Computed values

r²SCAN+rVV10 run on dehydrated a-SiO₂ (1.4 free OH nm⁻², strained and exposed Si), reaction MoOCl4 → MoOCl2* + Cl* + Cl* (in which further bonds part too, opening one of the surface's Si-O bonds), surface cell area 1.45 nm² (remark: one patch of a glass that a learned potential made; the slab has a lower form) finished: Mo–O separation at the saddle point for the bond that forms = 2.11 Å, Cl–Si separation at the saddle point for the bond that forms = 2.17 Å, d_TS(Mo–Cl) of the bond cleaved in the reaction = 2.58 Å, d_TS(O–Si) of the bond cleaved in the reaction = 2.14 Å, lower bound for the imaginary normal-mode frequency of the first-order saddle point = 69 cm⁻¹